KTl<sub>2</sub>AgH<sub>4</sub> (potassium thallium silver hydride) in Imm2 by r²SCAN → average electron effective mass 0.37 m_e
Ba4Li3AgCu4As8 in I-42m by PBEsol → bulk modulus B 63 GPa
Ag<sub>2</sub>MgGeS<sub>4</sub> in I-4 by r2SCAN+rVV10 → ΔH<sub>f</sub> -0.70 eV per atom
Ti<sub>7</sub>RhAl<sub>4</sub>C<sub>4</sub> (titanium rhodium aluminum carbide) in C2/m, short dopant–dopant distance by HSE06 (remark: doubtful: it includes the strain energy of another functional's geometry) → pair binding energy (negative = bound) -0.959 eV
Hf-Sc-Mn-Ru compound HfSc<sub>2</sub>MnRu<sub>2</sub> in I4/mmm by MACE-MPA-0 (machine-learned potential) → ΔH<sub>f</sub> -0.45 eV per atom
chalcopyrite AgGaSe2 in I-42d, Cd substituting for Ga, 1 in 10 by LDA (remark: doubtful: it includes the strain energy of another functional's geometry) → substitution energy 0.88 eV
NaGeSb in P6<sub>3</sub>mc, (10-10) face, 3.5 Å thick layer by PET-OMat-S (machine-learned potential) → γ<sub>surf</sub> 0.37 J m⁻²
zinc-blende boron nitride, C substituting for N (C<sub>N</sub>), 1-in-27 replacement by optB88-vdW (remark: doubtful) → total magnetization of the cell 0.476 μ_B, largest single-site spin moment (m<sub>max</sub>) 0.099 μ_B